Simulation summary

According to r2SCAN, post-perovskite calcium tin oxide has a density of 5.602 g/cm³, a mean distance to the nearest neighbour of 2.130 Å, a lattice constant a of 3.131 Å, a lattice constant b of 10.38 Å, a lattice constant c of 7.547 Å and a mean distance from Sn to its 6 nearest neighbours of 2.091 Å. Experiment gives CaSnO3 (perovskite type, Pnma) a density of 5.572 g/cm³ (X-ray cell volume).
At the HSE06 level, tetragonal MgCd4SeS4 in I-4, tetragonal shows a density of 4.430 g/cm³, a mean distance to the nearest neighbour of 2.514 Å, a lattice constant a of 9.310 Å, a lattice constant c of 5.891 Å, a mean distance from S to its 4 nearest neighbours of 2.529 Å and a mean distance from Se to its 4 nearest neighbours of 2.645 Å.
According to r2SCAN, hexagonal Ca2HgCuP2 in P-6m2, hexagonal has a density of 5.396 g/cm³, a mean distance to the nearest neighbour of 2.626 Å, a lattice constant a of 4.163 Å, a lattice constant c of 8.329 Å and a mean distance from the Hg site to its 3 nearest neighbours of 2.404 Å.
According to HSE06, monoclinic Hg3NCl3 in Pm, monoclinic has a density of 6.702 g/cm³, a mean distance to the nearest neighbour of 2.349 Å, a lattice constant a of 6.519 Å, a lattice constant b of 4.031 Å, a lattice constant c of 6.810 Å and a β of the conventional cell of 90.82 °.
According to HSE06, hexagonal Ca3NBi in P6_3/mmc, hexagonal has a density of 4.544 g/cm³, a mean distance to the nearest neighbour of 2.574 Å, a lattice constant a of 6.946 Å, a lattice constant c of 6.004 Å and a mean distance from the Bi site to its 12 nearest neighbours of 3.602 Å.
According to r2SCAN, hexagonal TiPtSi in P6_3mc, hexagonal has a density of 9.770 g/cm³, a mean distance to the nearest neighbour of 2.514 Å, a lattice constant a of 4.119 Å, a lattice constant c of 6.271 Å and a shortest distance from Pt to another atom of 2.460 Å.
At the r2SCAN level, L12 FePt3 (+3% uniaxial strain along [110]) (remark: not the ground state) shows a density of 17.93 g/cm³, a mean distance to the nearest neighbour of 2.742 Å, a shortest distance from Fe to its first shell of neighbours of 2.742 Å, a longest distance from Fe to its first shell of neighbours of 2.833 Å and a mean transverse strain of -1.014 %. Measurements on unstrained FePt3 (isoferroplatinum, Pm-3m) find a density of 18.41 g/cm³ (calculated from X-ray cell).
According to r2SCAN, cubic Sc6Sn2N in Fm-3m, cubic has a density of 4.771 g/cm³, a mean distance to the nearest neighbour of 2.420 Å, a lattice constant a of 8.986 Å and a mean distance from the N site to its 6 nearest neighbours of 2.203 Å.
At the PBEsol level, triclinic Ba2AsP7 in P1, triclinic shows a density of 3.708 g/cm³, a mean distance to the nearest neighbour of 2.378 Å, a lattice constant a of 4.909 Å, a lattice constant b of 6.426 Å, a lattice constant c of 8.085 Å and a mean distance from the Ba site to its 6 nearest neighbours of 3.215 Å.
At the r2SCAN level, orthorhombic Fe5CoAl3Si3 in Imm2, orthorhombic shows a density of 6.540 g/cm³, a mean distance to the nearest neighbour of 2.388 Å, a lattice constant a of 3.920 Å, a lattice constant b of 11.76 Å, a lattice constant c of 5.548 Å and a mean distance from Co to its 8 nearest neighbours of 2.418 Å.
At the r2SCAN level, orthorhombic Mg2Zn2STe3 in Pmm2, orthorhombic shows a density of 4.350 g/cm³, a mean distance to the nearest neighbour of 2.550 Å, a lattice constant a of 4.287 Å, a lattice constant b of 8.690 Å, a lattice constant c of 6.089 Å and a mean distance from Mg to its 4 nearest neighbours of 2.695 Å.
According to PBEsol, tetragonal Sr2Pt2GaGe in P4mm, tetragonal has a density of 8.371 g/cm³, a mean distance to the nearest neighbour of 2.767 Å, a lattice constant a of 4.436 Å, a lattice constant c of 7.135 Å and a mean distance from the Pt site to its 4 nearest neighbours of 2.566 Å.
At the r2SCAN level, L12 Fe3Ga in Pm-3m, cubic (+2% biaxial strain in the (001) plane) shows a density of 8.111 g/cm³, a mean distance to the nearest neighbour of 2.559 Å, a shortest distance from Fe to its first shell of neighbours of 2.559 Å, a longest distance from Fe to its first shell of neighbours of 2.626 Å and a strain normal to the (001) plane of -3.272 %.
At the r2SCAN level, Ru3PdAl4 in Pmmm shows a density of 8.014 g/cm³, a mean distance to the nearest neighbour of 2.553 Å, a lattice constant a of 3.032 Å, a lattice constant b of 4.196 Å, a lattice constant c of 8.428 Å and a mean distance from the Pd site to its 14 nearest neighbours of 2.772 Å.
At the r2SCAN level, tetragonal Pb4S3Se in P4/mmm, tetragonal shows a density of 7.608 g/cm³, a mean distance to the nearest neighbour of 2.984 Å, a lattice constant a of 4.264 Å, a lattice constant c of 12.05 Å and a mean distance from the Pb site to its 6 nearest neighbours of 3.014 Å.
According to PBEsol, NiPt3 in R-3m has a density of 19.12 g/cm³, a mean distance to the nearest neighbour of 2.704 Å and a mean distance from Ni to its 12 nearest neighbours of 2.704 Å.
According to PBEsol, CsAuF5 in C2/m has a density of 5.411 g/cm³, a lattice constant b of 4.314 Å and a lattice constant c of 6.701 Å.
At the r2SCAN level, orthorhombic La3YC8 in Immm, orthorhombic shows a density of 5.090 g/cm³, a mean distance to the nearest neighbour of 1.725 Å, a lattice constant a of 5.509 Å, a lattice constant b of 6.482 Å, a lattice constant c of 10.99 Å and a mean distance from Y to its 10 nearest neighbours of 2.735 Å.
According to r2SCAN, orthorhombic LaReSi2 in Cmcm, orthorhombic has a density of 8.091 g/cm³, a mean distance to the nearest neighbour of 2.606 Å, a lattice constant a of 4.304 Å, a lattice constant b of 17.50 Å, a lattice constant c of 4.155 Å and a mean distance from the Re site to its 4 nearest neighbours of 2.426 Å.
According to r2SCAN, monoclinic Mg4S2SeTe in Cm, monoclinic has a density of 2.929 g/cm³, a mean distance to the nearest neighbour of 2.519 Å, a lattice constant a of 15.38 Å, a lattice constant b of 4.219 Å, a lattice constant c of 7.273 Å and a β of the conventional cell of 117.9 °.
At the HSE06 level, c-zirconium(IV) nitride (+2% biaxial strain in the (001) plane) shows a density of 6.961 g/cm³, a mean distance to the nearest neighbour of 2.187 Å, a shortest distance from N to its first shell of neighbours of 2.181 Å, a longest distance from N to its first shell of neighbours of 2.726 Å and a strain normal to the (001) plane of -1.152 %. In the lab, unstrained Zr3N4 (cubic (c-Zr3N4), I-43d) shows a density of 7.15 g/cm³.
At the r2SCAN level, trigonal ZrGeC2 in P3m1, trigonal shows a density of 5.437 g/cm³, a mean distance to the nearest neighbour of 2.036 Å, a lattice constant a of 3.462 Å, a lattice constant c of 5.529 Å and a mean distance from the Ge site to its 4 nearest neighbours of 2.053 Å.
According to r2SCAN, orthorhombic HfSn3Zr4C2 in Fmmm, orthorhombic has a density of 7.702 g/cm³, a mean distance to the nearest neighbour of 2.440 Å, a lattice constant a of 8.663 Å, a lattice constant b of 8.948 Å, a lattice constant c of 10.27 Å and a mean distance from the C site to its 6 nearest neighbours of 2.324 Å.
According to r2SCAN, cubic Ge5Sb3 in Pm-3m, cubic has a density of 6.585 g/cm³, a mean distance to the nearest neighbour of 2.842 Å, a lattice constant a of 5.685 Å, a mean distance from Sb to its 3 nearest neighbours of 2.842 Å and a mean distance from Ge to its 3 nearest neighbours of 2.842 Å.
According to r2SCAN, monoclinic AuCuGa2Te2Se2 in C2, monoclinic has a density of 6.531 g/cm³, a mean distance to the nearest neighbour of 2.487 Å, a lattice constant a of 13.33 Å, a lattice constant b of 5.860 Å, a lattice constant c of 5.892 Å and a β of the conventional cell of 116.1 °.
According to PBEsol, orthorhombic TaCoCuAl in Pmm2, orthorhombic has a density of 10.23 g/cm³, a mean distance to the nearest neighbour of 2.436 Å, a lattice constant a of 2.718 Å, a lattice constant b of 3.846 Å, a lattice constant c of 5.129 Å and a mean distance from the Ta site to its 12 nearest neighbours of 2.706 Å.
According to r2SCAN, Mg2CdN2 in C2/m has a density of 4.326 g/cm³, a mean distance to the nearest neighbour of 2.076 Å, a lattice constant a of 11.39 Å, a lattice constant b of 3.865 Å, a lattice constant c of 7.657 Å and a β of the conventional cell of 120.5 °.
According to PBEsol, orthorhombic Hf2Nb2C3N in Pmmm, orthorhombic has a density of 10.74 g/cm³, a mean distance to the nearest neighbour of 2.220 Å, a lattice constant a of 3.197 Å, a lattice constant b of 4.470 Å, a lattice constant c of 6.412 Å and a mean distance from the Nb site to its 6 nearest neighbours of 2.256 Å.
At the PBEsol level, monoclinic PdPt3S4 in C2/m, monoclinic shows a density of 10.24 g/cm³, a mean distance to the nearest neighbour of 2.367 Å, a lattice constant a of 11.90 Å, a lattice constant b of 3.409 Å, a lattice constant c of 6.639 Å and a β of the conventional cell of 99.24 °.
According to r2SCAN, trigonal SrCa2Se3 in P-3m1, trigonal has a density of 4.048 g/cm³, a mean distance to the nearest neighbour of 3.007 Å, a lattice constant a of 4.276 Å, a lattice constant c of 10.48 Å and a mean distance from the Se site to its 6 nearest neighbours of 3.025 Å.
According to r2SCAN, trigonal Cd3HgSe4 in P3m1, trigonal has a density of 6.101 g/cm³, a mean distance to the nearest neighbour of 2.659 Å, a lattice constant a of 4.349 Å, a lattice constant c of 14.18 Å and a mean distance from the Se site to its 4 nearest neighbours of 2.662 Å.
According to r2SCAN, orthorhombic Sr2Zn3HgAl4 in Amm2, orthorhombic has a density of 5.343 g/cm³, a mean distance to the nearest neighbour of 2.737 Å, a lattice constant a of 6.114 Å, a lattice constant b of 6.075 Å, a lattice constant c of 11.38 Å and a mean distance from Zn to its 5 nearest neighbours of 2.610 Å.